DFT results

| crystal | symmetry | functional | volume per atom [Å³ per atom] |
|---|---|---|---|
| Pd$_{2}$Pt$_{4}$Mg$_{2}$B | I4/mmm | GGA-PBEsol | 14 |
| Ti$_{4}$CN$_{3}$ | Pmmm | r²SCAN | 10 |